Calculated properties

1. Hf4CN3 [Cmmm, No. 65], point defect V_N[0] (site 1 of 2), 32-atom host supercell: DFT-PBEsol DOS within ~0.4 eV of EF 0.260 states/eV per atom
2. TiNiSi4 [R-3m], Al substituting for Ni, 1 in 4: DFT-PBEsol DOS within ~0.4 eV of EF 0.485 states/eV per atom
3. C15 LaRu2: DFT-r2SCAN DOS within ~0.4 eV of EF 1.312 states/eV per atom
4. FeCr2O4 [Fd-3m], neutral Fe vacancy, 28-atom cell: r2SCAN+rVV10 DOS within ~0.4 eV of EF 0.178 states/eV per atom, spin polarization P close to the Fermi level 100 %, net μ_spin per cell 10 μ_B, largest local magnetic moment (spin contribution) 3.553 μ_B
5. β-LiPb, point defect V_Pb[0], 32-atom host supercell: PBE+D3 DOS within ~0.4 eV of EF 0.358 states/eV per atom
6. ordered YZn0.5Hg0.5 [Fm-3m, No. 225]: revPBE DOS within ~0.4 eV of EF 0.910 states/eV per atom
7. Ti2CN [Pmm2], O substituting for C, 25% O: DFT-PBEsol (remark: doubtful) DOS within ~0.4 eV of EF 0.692 states/eV per atom
8. Ni4AgZn5 [P4/mmm, No. 123], point defect Fe_Ni (site 2 of 2), 12.5% Fe-doped: DFT-PBE DOS within ~0.4 eV of EF 0.469 states/eV per atom, spin polarization P close to the Fermi level -21.14 %, net μ_spin per cell 1.899 μ_B, largest local magnetic moment (spin contribution) 2.158 μ_B
9. TaC [P63mc], neutral C vacancy (site 1 of 2), 32-atom cell: DFT-r2SCAN DOS within ~0.4 eV of EF 0.383 states/eV per atom
10. Ni3Au3Sn2 [R-3m, No. 166], point defect Zn_Au (8-fold site), 8.33% Zn-doped: DFT-r2SCAN DOS within ~0.4 eV of EF 0.453 states/eV per atom
11. TaW5N6 [P3m1], O substituting for N (site 1 of 6), 5.56% O: DFT-r2SCAN DOS within ~0.4 eV of EF 0.629 states/eV per atom
12. SrCuP [P6_3/mmc, No. 194], point defect S_P, 1/8 substitution: DFT-r2SCAN (remark: doubtful) DOS within ~0.4 eV of EF 0.204 states/eV per atom
13. gamma-Nb4N3, point defect O_N (site 1 of 2), 16.7% O-doped: DFT-r2SCAN DOS within ~0.4 eV of EF 0.343 states/eV per atom
14. ZrAlN2 [P-3m1, No. 164]: DFT-PBE DOS within ~0.4 eV of EF 0.246 states/eV per atom
15. SnGeSi [P3m1]: optB88-vdW DOS within ~0.4 eV of EF 0.070 states/eV per atom
16. VN [P6_3/mmc, No. 194], point defect Al_V, 1/18 substitution: DFT-PBE DOS within ~0.4 eV of EF 0.552 states/eV per atom
17. Pt2Bi3 [P63/mmc], Pb substituting for Bi (4-fold site), 16.7% Pb: DFT (LDA) DOS within ~0.4 eV of EF 0.493 states/eV per atom
18. TiTaMo2 [Fm-3m, No. 225], point defect Mg_Ti, 1/8 substitution: DFT-PBEsol DOS within ~0.4 eV of EF 1.040 states/eV per atom
19. phi-AgIn2, point defect In_Ag[0], 24-atom host supercell: DFT-PBE DOS within ~0.4 eV of EF 0.390 states/eV per atom
20. PtNiCuAl3 [R3m, No. 160], point defect Au_Ni, 1/4 substitution: DFT-r2SCAN DOS within ~0.4 eV of EF 0.439 states/eV per atom
21. W2V2S5Te3 [Cm]: DFT-PBEsol (remark: doubtful) DOS within ~0.4 eV of EF 0.467 states/eV per atom
22. Hf2AuAl3 [R-3m, No. 166]: DFT (LDA) DOS within ~0.4 eV of EF 0.632 states/eV per atom
23. ordered W0.75Mo0.25Si2 [P2/m, No. 10], point defect V_W[0] (site 2 of 2), 24-atom host supercell: DFT-PBE DOS within ~0.4 eV of EF 0.110 states/eV per atom
24. MgAgSb [I-4m2, No. 119], ε_biaxial = +1.2%, strain plane (001): DFT-PBEsol DOS within ~0.4 eV of EF 0.159 states/eV per atom